First-principles data

Within r²SCAN+rVV10, a surface O atom (bonded to 3 Zr, and to Si of the adsorbate; 1.1 Å below the adsorbate-free surface's top heavy atom) beside intact adsorbed SiH4 on hydroxyl-covered monoclinic ZrO₂(-111) with a bridging OH density of 4.5 × 10¹⁴ cm⁻² (coverage 0.75 per nm²) (remark: a bond of the surface opens) is found to have a shortest bond length O-Zr of 2.20 Å, a longest bond length O-Zr of 2.28 Å and a bond length O-Si (to the adsorbate) of 1.81 Å.